Simulation summary

compound	functional	remark	result
SrGeO3/La0.5Bi0.5AlO3 on SrGeO3(001)	a dielectric-dependent hybrid + spin-orbit coupling	-	Ev(SrGeO3) - Ev(La0.5Bi0.5AlO3) -0.462 eV; calculated energy gap of SrGeO3 2.571 eV; calculated energy gap of La0.5Bi0.5AlO3 4.193 eV
BaHf0.75Ti0.25O3/Ba0.5Pb0.5SnO3 on Ba0.5Pb0.5SnO3(001)	a dielectric-dependent hybrid + spin-orbit coupling	-	Ev(BaHf0.75Ti0.25O3) - Ev(Ba0.5Pb0.5SnO3) -0.030 eV; calculated energy gap of BaHf0.75Ti0.25O3 4.458 eV; calculated energy gap of Ba0.5Pb0.5SnO3 3.025 eV
β-Al0.25Ga1.75O3/β-Ga2O3 (substrate: β-Ga2O3(001))	a dielectric-dependent hybrid + spin-orbit coupling	this method failed a lab check: barrier for holes	Ev(β-Al0.25Ga1.75O3) - Ev(β-Ga2O3) -0.014 eV
ZnS0.375Se0.3125Te0.3125/Al0.125Ga0.875P0.6875Sb0.3125 (substrate: GaAs(110))	HSE06 + spin-orbit coupling	-	Ev(ZnS0.375Se0.3125Te0.3125) - Ev(Al0.125Ga0.875P0.6875Sb0.3125) -0.764 eV; calculated energy gap of ZnS0.375Se0.3125Te0.3125 2.063 eV; calculated energy gap of Al0.125Ga0.875P0.6875Sb0.3125 1.490 eV
AlAs/Si0.03125Ge0.96875 on GaAs(110)	HSE06 + spin-orbit coupling	-	Ev(AlAs) - Ev(Si0.03125Ge0.96875) -1.247 eV; calculated energy gap of AlAs 1.969 eV; calculated energy gap of Si0.03125Ge0.96875 0.720 eV
Ba0.5Sr0.5ZrO3/PbSnO3 (substrate: LaInO3(001))	a dielectric-dependent hybrid + spin-orbit coupling	-	Ev(Ba0.5Sr0.5ZrO3) - Ev(PbSnO3) -0.813 eV; calculated energy gap of Ba0.5Sr0.5ZrO3 5.492 eV; calculated energy gap of PbSnO3 2.993 eV
PbSnO3/LaScO3 (substrate: KTaO3(001))	a dielectric-dependent hybrid + spin-orbit coupling	-	Ev(PbSnO3) - Ev(LaScO3) 0.384 eV; calculated energy gap of PbSnO3 3.183 eV; calculated energy gap of LaScO3 6.200 eV
InAs0.75P0.25/CdS0.125Se0.875 on GaSb(110)	HSE06 + spin-orbit coupling	-	Ev(InAs0.75P0.25) - Ev(CdS0.125Se0.875) 0.792 eV; calculated energy gap of InAs0.75P0.25 0.391 eV; calculated energy gap of CdS0.125Se0.875 1.422 eV